When LuZrO3F (space group R-3m, No. 166) is calculated with DFT (r2SCAN), the magnetization M is 0.0 μ_B/atom. We ran r2SCAN+U+rVV10 on AuVCl6 (space group P21/c, No. 14) and found that its mass per unit volume is 3.91 g cm⁻³ and its decomposition energy ΔEd (compound minus competing phases) is 9 meV per atom. We ran DFT (r2SCAN) on Au2Al3Si5 (space group P21/m) and found that its mean atomic volume is 19 Å³/atom. When MnCu4C2S2 (space group P-42m) is calculated with r2SCAN+rVV10, the magnetization M is 0.0 μ_B/atom.